crystal  case  functional  remark  shortest pseudocubic lattice parameter [Å]  middle pseudocubic lattice parameter [Å]  pseudocubic long-axis length [Å]
t-phase ZrO₂ (space group P42/nmc) with 6.25 cation% Ge  -2% biaxial strain relative to the polar phase's (111) plane, lowest-energy orientation for this phase, one Zr₃₀Ge₂O₆₄ SQS cell  r²SCAN+rVV10  not checked against measurements  5.055  5.061  5.238
O-deficient, Sb-doped monoclinic HfO₂ (P21/c), 18.8% of cation sites holding Sb and 4.69% of O sites empty for charge neutrality  0 GPa, Hf₂₆Sb₆O₆₁ quasirandom supercell, single configuration  DFT (PBEsol)  not checked against measurements  5.153  5.182  5.378
monoclinic Hf₀.₂₅Zr₀.₇₅O₂ (P21/c) with uncompensated O vacancies on 3.12% of O sites  0 GPa, Zr₂₄Hf₈O₆₂ quasirandom supercell, single configuration  HSE06 hybrid DFT  not checked against measurements  5.141  5.189  5.310
m-phase ZrO₂ (P21/c) containing yttrium at 3.12% and niobium at 3.12% of all cations  0 GPa, Zr₃₀YNbO₆₄ quasirandom supercell, single configuration  DFT-LDA  not checked against measurements  5.088  5.185  5.238
non-polar orthorhombic (Pbcn) HfO2 with Zr on 25% of the cation sites, with the dopants filling adjacent cation planes in turn, normal to the polar phase's c axis  stress-free, Hf24Zr8O64 cell  DFT-LDA  -  4.907  5.146  5.630
Al-doped antipolar orthorhombic Pbca HfO₂ with 6.25% Al on the cation sites and 1.56% charge-compensating O vacancies on the O sites  +1% biaxial strain relative to the polar phase's (001) plane, lowest-energy orientation for this phase, one Hf₃₀Al₂O₆₃ SQS cell  DFT (PBEsol)  not checked against measurements  4.938  5.048  5.271
tetragonal (P42/nmc) ZrO2 with Sn on 6.25% of the cation sites and uncompensated vacancies on 3.12% of the O sites  stress-free, one quasi-random Zr30Sn2O62 cell  r2SCAN meta-GGA  not checked against measurements  5.100  5.101  5.233
monoclinic Hf₀.₅Zr₀.₅O₂ of space group P21/c doped with Gd (6.25% of cation sites) and Ce (3.12% of cation sites), compensated by vacancies on 1.56% of O sites  0 GPa, Zr₁₅Hf₁₄Gd₂CeO₆₃ quasirandom supercell, single configuration  r2SCAN meta-GGA  not checked against measurements  5.188  5.220  5.361
O-deficient, La-doped monoclinic Hf₀.₅Zr₀.₅O₂ (P21/c), 12.5% of cation sites holding La and 3.12% of O sites empty for charge neutrality  0 GPa, Hf₁₄Zr₁₄La₄O₆₂ quasirandom supercell, single configuration  DFT-LDA  not checked against measurements  5.150  5.206  5.280
antipolar Pbca ZrO₂ co-doped with 12.5% Sc on the cation sublattice and 6.25% F on the anion sublattice  0 GPa, Zr₂₈Sc₄O₆₀F₄ quasirandom supercell, single configuration  DFT (PBEsol)  not checked against measurements  5.019  5.081  5.239
yttrium- and fluorine-doped Hf₀.₅Zr₀.₅O₂ in the nonpolar Pbcn o-phase (6.25% of cation sites and 3.12% of anion sites, respectively)  0 GPa, Hf₁₅Zr₁₅Y₂O₆₂F₂ quasirandom supercell, single configuration  r²SCAN+rVV10  not checked against measurements  5.000  5.204  5.658
O-deficient, Gd-doped monoclinic ZrO₂ (P21/c), 6.25% of cation sites holding Gd and 1.56% of O sites empty for charge neutrality  +3% biaxial strain relative to the polar phase's (001) plane, lowest-energy orientation for this phase, one Zr₃₀Gd₂O₆₃ SQS cell  DFT-LDA  not checked against measurements  5.098  5.194  5.372
t-phase ZrO₂ (space group P42/nmc) with 12.5 cation% Ce  +2% biaxial strain relative to the polar phase's (001) plane, lowest-energy orientation for this phase, one Zr₂₈Ce₄O₆₄ SQS cell  r²SCAN+rVV10  not checked against measurements; the tetragonal cell is distorted, and is tetragonal only on average  5.170  5.215  5.413
Sc-doped tetragonal (P42/nmc) Hf₀.₅Zr₀.₅O₂ with Sc on 6.25% of cation sites and compensating vacancies on 1.56% of O sites  -2% biaxial strain relative to the polar phase's (111) plane, lowest-energy orientation for this phase, one Hf₁₅Zr₁₅Sc₂O₆₃ SQS cell  r²SCAN+rVV10  not checked against measurements; the tetragonal cell is distorted, and is tetragonal only on average  5.069  5.071  5.196
P42/nmc ZrO₂ containing 6.25 cation% La, 6.25 cation% Al and compensating vacancies on 3.12% of O sites  0 GPa, Zr₂₈La₂Al₂O₆₂ quasirandom supercell, single configuration  DFT-LDA  not checked against measurements; the tetragonal cell is distorted, and is tetragonal only on average  5.065  5.070  5.115
antipolar orthorhombic (Pbca) HfO2 with Sm on 6.25% of the cation sites and compensating vacancies on 1.56% of the O sites  stress-free, one quasi-random Hf30Sm2O63 cell  DFT (PBEsol)  not checked against measurements  5.031  5.077  5.238
t-Hf₀.₅Zr₀.₅O₂ (space group P42/nmc) with 6.25% Y on cation sites, 1.56% compensating V_O and 3.12% uncompensated V_O, each per O site  0 GPa, Hf₁₅Zr₁₅Y₂O₆₁ quasirandom supercell, single configuration  DFT-LDA  not checked against measurements  5.030  5.034  5.088
antipolar orthorhombic (Pbca) HfO2 with N on 6.25% of the anion sites and compensating vacancies on 3.12% of the O sites  stress-free, Hf32O58N4 cell  r2SCAN meta-GGA  not checked against measurements  5.023  5.087  5.207
antipolar orthorhombic (Pbca) HfO2 with Sc on 12.5% of the cation sites and compensating vacancies on 3.12% of the O sites  stress-free, one quasi-random Hf28Sc4O62 cell  r2SCAN meta-GGA  not checked against measurements  5.016  5.079  5.217
O-deficient, Sr-doped monoclinic ZrO₂ (P21/c), 3.12% of cation sites holding Sr and 1.56% of O sites empty for charge neutrality  0% biaxial strain relative to the polar phase's (001) plane, lowest-energy orientation for this phase, one Zr₃₁SrO₆₃ SQS cell  DFT-LDA  not checked against measurements  5.021  5.222  5.249
Mg-doped tetragonal (P42/nmc) Hf₀.₅Zr₀.₅O₂ with Mg on 3.12% of cation sites and compensating vacancies on 1.56% of O sites  +2% biaxial strain relative to the polar phase's (111) plane, lowest-energy orientation for this phase, one Zr₁₆Hf₁₅MgO₆₃ SQS cell  DFT-LDA  not checked against measurements; the tetragonal cell is distorted, and is tetragonal only on average  5.032  5.068  5.147
P42/nmc ZrO₂ containing 6.25 cation% La, 3.12 cation% Ce and compensating vacancies on 1.56% of O sites  0 GPa, Zr₂₉La₂CeO₆₃ quasirandom supercell, single configuration  r²SCAN+rVV10  not checked against measurements  5.133  5.146  5.210
Er-doped tetragonal (P42/nmc) ZrO₂ with Er on 6.25% of cation sites and compensating vacancies on 1.56% of O sites  +2% biaxial strain relative to the polar phase's (001) plane, lowest-energy orientation for this phase, one Zr₃₀Er₂O₆₃ SQS cell  r²SCAN+rVV10  not checked against measurements; the tetragonal cell is distorted, and is tetragonal only on average  5.096  5.177  5.385
O-deficient, Ba-doped monoclinic HfO₂ (P21/c), 3.12% of cation sites holding Ba and 1.56% of O sites empty for charge neutrality  -2% biaxial strain relative to the polar phase's (001) plane, lowest-energy orientation for this phase, one Hf₃₁BaO₆₃ SQS cell  DFT (PBEsol)  not checked against measurements  4.920  5.144  5.353
La/F co-substituted tetragonal ZrO₂ of space group P42/nmc, with La on 6.25% of cation sites and F on 3.12% of anion sites  0 GPa, Zr₃₀La₂O₆₂F₂ quasirandom supercell, single configuration  r²SCAN+rVV10  not checked against measurements  5.120  5.138  5.235
ZrO₂:Si (antipolar Pbca, 6.25% of cation sites, adjacent cation planes ⊥ polar-phase b filled sequentially)  Zr₃₀Si₂O₆₄ periodic cell, no epitaxial constraint, relaxed lattice  DFT (PBEsol)  not checked against measurements  5.009  5.065  5.211
P21/c Hf₀.₅Zr₀.₅O₂ co-doped with 6.25% V on the cation sublattice and 3.12% N on the anion sublattice  0 GPa, Hf₁₅Zr₁₅V₂O₆₂N₂ quasirandom supercell, single configuration  r2SCAN meta-GGA  not checked against measurements  5.131  5.171  5.315
monoclinic (P21/c) HfO2 with Ca on 6.25% of the cation sites and compensating vacancies on 3.12% of the O sites  clamped to the polar phase's (111) plane at +2% biaxial strain, in its own lowest orientation, one quasi-random Hf30Ca2O62 cell  DFT-LDA  not checked against measurements  4.920  5.072  5.259
Ca-doped antipolar orthorhombic Pbca Hf₀.₅Zr₀.₅O₂ with 3.12% Ca on the cation sites and 1.56% charge-compensating O vacancies on the O sites  +1% biaxial strain relative to the polar phase's (111) plane, lowest-energy orientation for this phase, one Zr₁₆Hf₁₅CaO₆₃ SQS cell  r²SCAN+rVV10  not checked against measurements  5.052  5.105  5.274
Ga-doped tetragonal (P42/nmc) Hf₀.₅Zr₀.₅O₂ with Ga on 6.25% of cation sites and compensating vacancies on 1.56% of O sites  -3% biaxial strain relative to the polar phase's (111) plane, lowest-energy orientation for this phase, one Hf₁₅Zr₁₅Ga₂O₆₃ SQS cell  r²SCAN+rVV10  not checked against measurements; the tetragonal cell is distorted, and is tetragonal only on average  5.070  5.081  5.258
La-doped tetragonal (P42/nmc) ZrO₂ with La on 6.25% of cation sites and compensating vacancies on 1.56% of O sites  -3% biaxial strain relative to the polar phase's (001) plane, lowest-energy orientation for this phase, one Zr₃₀La₂O₆₃ SQS cell  DFT (PBEsol)  not checked against measurements  4.924  5.126  5.259
O-deficient, Gd-doped monoclinic Hf₀.₅Zr₀.₅O₂ (P21/c), 6.25% of cation sites holding Gd and 1.56% of O sites empty for charge neutrality  +2% biaxial strain relative to the polar phase's (111) plane, lowest-energy orientation for this phase, one Hf₁₅Zr₁₅Gd₂O₆₃ SQS cell  DFT-LDA  not checked against measurements  4.938  5.084  5.289